First-principles data

[PBEsol] AlBaSi [P6̄m2]: electron MFP at 300 K = 2.989 nm
[PBEsol] TaHfC2 [P-3m1]: elastic stiffness constant C13 = 113.4 GPa, elastic stiffness constant C33 = 694.2 GPa, elastic stiffness constant C44 = 124.0 GPa, polarization-averaged intraband plasma energy = 5.003 eV, ħω_p,ab = 5.013 eV, unscreened plasma frequency along c = 4.983 eV